Q: What does rev-vdW-DF2 on r²SCAN+rVV10 geometries give for lone V atom on a substrate-free h-BN monolayer having a divacancy (remark: not checked against measurements; leaving the opening costs more)?
A: The penetration barrier through the sheet from the landing site is 0.59 eV.

Task: estimate the rev-vdW-DF2 on r²SCAN+rVV10 geometries result for single Sc atom on freestanding pristine monolayer WSe₂ in the 1H phase (remark: not checked against measurements; assumes that the spin changes freely).
Answer: penetration barrier through the sheet from the landing site 1.62 eV

Q: What does rev-vdW-DF2 on r²SCAN+rVV10 geometries give for one Mo atom on substrate-free monolayer 1H-WSe₂ with a W-centred vacancy including three of its first-shell Se atoms (cut from the top face) (remark: not checked against measurements; a trap on the path costs more to leave; leaving the opening costs more)?
A: The top-to-bottom penetration barrier (Eb) from the as-landed adsorbed state is 0.89 eV and the penetration barrier from below, relative to the landing site is 0.21 eV.

Task: estimate the rev-vdW-DF2 on r²SCAN+rVV10 geometries result for isolated Bi atom on defective free-standing ML 1H-MoTe₂ (one V_Te, upper Te sublayer) (remark: not checked against measurements).
Answer: top-to-bottom penetration barrier (Eb) from the as-landed adsorbed state 5.49 eV and penetration barrier from below, relative to the landing site 2.03 eV